Simulation summary

crystal & space group & case & functional & average outward movement of the atoms coordinating the defect site [angstrom] & largest atomic shift in the host crystal [angstrom] \\
\hline
Y$_{2}$MnSnO$_{6}$ & No. 146 & neutral vacant Sn site, 40-atom supercell & r²SCAN & 0.258 & 0.370 \\
CaCoS$_{2}$O$_{8}$ & No. 12 & neutral vacant O site (site 1 of 3), 36-atom supercell & r²SCAN & -0.176 & 0.189 \\
Cd$_{4}$SnS$_{4}$Se & No. 160 & neutral Cd-on-S antisite defect (site 1 of 4), 30-atom supercell & r²SCAN & 0.176 & 0.205 \\
TaNb2Rh3 & P4/mmm & neutral Ta-on-Nb antisite, 24-atom cell & r²SCAN & -0.005 & 0.008 \\
Y3GaSi3 & Imm2 & neutral Ga-on-Si antisite (3-fold site), 35-atom cell & r²SCAN & 0.012 & 0.027 \\
Pt$_{2}$Ni$_{2}$GeSi & No. 99 & neutral Ni-on-Pt antisite defect (next to 1 Ge, 4 Ni, 4 Pt and 4 Si), 24-atom supercell & r²SCAN & -0.024 & 0.093 \\
ScIn2S4 & Imma & neutral In vacancy (4-fold site), 28-atom cell & r²SCAN & 0.007 & 0.134 \\
Ti2TaFe & P4/mmm & neutral Ti-on-Ta antisite, 32-atom cell & r²SCAN & -0.013 & 0.017 \\
TaNb$_{3}$N$_{4}$ & No. 38 & neutral vacant Nb site (site 3 of 3), 24-atom supercell & r²SCAN & 0.118 & 0.152 \\
BaMg2InGa & I4mm & neutral Ba-on-Mg antisite, 25-atom cell & r²SCAN & 0.275 & 0.322 \\
W$_{3}$VS$_{4}$Se$_{4}$ & No. 8 & neutral S-on-Se antisite defect (site 4 of 4), 24-atom supercell & r2SCAN+D3(BJ) & -0.026 & 0.034 \\
TiAu$_{2}$Sn & No. 123 & neutral Ti-on-Sn antisite defect, 32-atom supercell & r²SCAN & -0.090 & 0.133 \\